Calculated properties

## CaCu5 in P6/mmm
PBEsol results
formation energy: -0.10 eV/atom

## LaSc(BO3)2 in R-3
HSE06 results
net magnetic moment: 0.00 μB/atom

## Na4Ba3SrTi4Ta4O24 in R3m
r²SCAN+rVV10 results
formation energy: -3.19 eV/atom

## TaVIr6 in Fm-3m, spin-orbit: if heavy
Eliashberg theory (on r²SCAN's linear response, with PBEsol's spin-orbit correction) results
superconducting temperature by isotropic Eliashberg theory in r2SCAN, with any correction for spin-orbit coupling: 0.0 K
superconducting temperature by anisotropic Eliashberg theory in r2SCAN, with any correction for spin-orbit coupling: 0.0 K
electron-phonon coupling λ in r2SCAN, with any correction for spin-orbit coupling: 0.28
logarithmic mean energy of the phonons that couple in r2SCAN, with any correction for spin-orbit coupling: 17.9 meV
Sommerfeld coefficient γ in r2SCAN, with any correction for spin-orbit coupling: 9.54 mJ/(mol K²)
product of λ and the phonons' mean square energy: 104 meV²

## TiSi15C16(01-11) surface in P3m1
r²SCAN results
remark: may be polar
surface energy: 3.30 J/m2

## NiP in P63/mmc
r²SCAN results
formation energy: -0.42 eV/atom

## rock-salt CaSe, temperature: 300
Boltzmann equation in r²SCAN results
mean lattice thermal conductivity in r2SCAN at 300 K: 16.3 W/(m K)
lattice thermal conductivity in its worst direction at 300 K by the Boltzmann equation in r2SCAN: 16.30 W/(m K)
ratio of the best direction's lattice thermal conductivity to the worst's at 300 K by the Boltzmann equation in r2SCAN: 1.00
mean width of the phonons, as a share of their frequency, at 300 K by the Boltzmann equation in r2SCAN: 0.84 %
share of the lattice thermal conductivity that is tunnelling between modes at 300 K by the Boltzmann equation in r2SCAN: 0.40 %

## Tm2Mo2O7 in I41/a
r²SCAN+U, at 300 K with vibrations results
volume at 300 K with vibrations by r2SCAN+U: 12.22 Å³ per atom